DFT results

With r2SCAN meta-GGA, we obtain for Sr₂Mn₂O₅ (space group Pbam) a shear modulus of 84 GPa and a Young modulus of 206 GPa.

Calculations on Mg₅Tl₂ (space group Ibam) with r2SCAN meta-GGA yield a shear modulus of 20 GPa and a Young modulus of 51 GPa.

Calculations on Y2AuAl (space group Amm2) with r2SCAN meta-GGA yield a shear modulus of 35 GPa and a Young modulus of 90 GPa.

With r2SCAN+rVV10, we obtain for Ca₅Ga₂Sb₆ (space group Pbam) a shear modulus of 27 GPa and a Young modulus of 67 GPa. Experiment gives it a shear modulus of 23.5 GPa (speed of sound).

With r2SCAN meta-GGA, we obtain for GaS (space group R3m) a shear modulus of 17 GPa and a Young modulus of 42 GPa.

Calculations on MnFe2Ga3 (space group P4/mmm) with r2SCAN meta-GGA yield a shear modulus of 67 GPa and a Young modulus of 170 GPa.

Calculations on ordered SiTe₀.₅S₀.₅ (space group Pm) with r2SCAN+rVV10 yield a shear modulus of 20 GPa and a Young modulus of 47 GPa.

With r2SCAN+rVV10, we obtain for BiPtSe (space group P2₁3) a shear modulus of 37 GPa and a Young modulus of 101 GPa.

Calculations on Sc₄Ga₂O (space group Fd3̄m) with r2SCAN meta-GGA yield a shear modulus of 51 GPa and a Young modulus of 131 GPa.

Calculations on NaNiIO₆ (space group P312) with r2SCAN meta-GGA yield a shear modulus of 41 GPa and a Young modulus of 102 GPa.

With r2SCAN meta-GGA, we obtain for Li2ThCl6 (space group P-31m) a shear modulus of 15 GPa and a Young modulus of 38 GPa.

With r2SCAN+U, we obtain for YTi₂O₅ (space group Pmn2₁) a shear modulus of 51 GPa and a Young modulus of 131 GPa.

With r2SCAN+rVV10, we obtain for BiBO₃ (space group P2₁/c) a shear modulus of 35 GPa and a Young modulus of 90 GPa.

With r2SCAN meta-GGA, we obtain for Ti₃SiN (space group Cmcm) a shear modulus of 119 GPa and a Young modulus of 295 GPa.

Calculations on Bi2Al4O9 (space group Pbam) with r2SCAN meta-GGA yield a shear modulus of 79 GPa and a Young modulus of 194 GPa.

With r2SCAN+rVV10, we obtain for Ba5Hf4S13 (space group I4/mmm) a shear modulus of 41 GPa and a Young modulus of 103 GPa.

Calculations on CaGa₂Te₄ (space group Cccm) with r2SCAN+rVV10 yield a shear modulus of 18 GPa and a Young modulus of 45 GPa.

Calculations on Ba3Gd2O5(O2) (space group C2/m) with r2SCAN meta-GGA yield a shear modulus of 35 GPa and a Young modulus of 91 GPa.

With r2SCAN meta-GGA, we obtain for TiPtSi (space group Pnma) a shear modulus of 105 GPa and a Young modulus of 268 GPa.

Calculations on RuIr₃O₈ (space group Immm) with r2SCAN meta-GGA yield a shear modulus of 108 GPa and a Young modulus of 288 GPa.

Calculations on beta-V₂O₅ with r2SCAN+rVV10 yield a shear modulus of 48 GPa and a Young modulus of 115 GPa.

Calculations on Cu₅V₂O₁₀ (space group P2₁/c) with r2SCAN+U yield a shear modulus of 36 GPa and a Young modulus of 90 GPa.

With r2SCAN meta-GGA, we obtain for Ba₂IrAu (space group P3̄m1) a shear modulus of 16 GPa and a Young modulus of 44 GPa.

With r2SCAN meta-GGA, we obtain for CaIrSn2 (space group Cmcm) a shear modulus of 44 GPa and a Young modulus of 112 GPa.

Calculations on Cu₅Ge (space group R32) with r2SCAN meta-GGA yield a shear modulus of 44 GPa and a Young modulus of 121 GPa.

Calculations on Pd2Au7 (space group P-31m) with r2SCAN meta-GGA yield a shear modulus of 29 GPa and a Young modulus of 82 GPa.

Calculations on BaSr₂O₃ (space group P3̄m1) with r2SCAN meta-GGA yield a shear modulus of 50 GPa and a Young modulus of 126 GPa.

With r2SCAN meta-GGA, we obtain for orthorhombic ZrMo₂O₈ a shear modulus of 26 GPa and a Young modulus of 68 GPa.

Calculations on BiGeTe3 (space group R-3) with r2SCAN+D4 yield a shear modulus of 13 GPa and a Young modulus of 32 GPa.

Calculations on Sr₂CaPd (space group Pnma) with r2SCAN meta-GGA yield a shear modulus of 11 GPa and a Young modulus of 28 GPa.

With r2SCAN+rVV10, we obtain for chalcopyrite AgAlS₂ a shear modulus of 19 GPa and a Young modulus of 52 GPa.

Calculations on Li₂Sr₃Nb₄O₁₃ (space group I4/mmm) with r2SCAN+rVV10 yield a shear modulus of 84 GPa and a Young modulus of 208 GPa.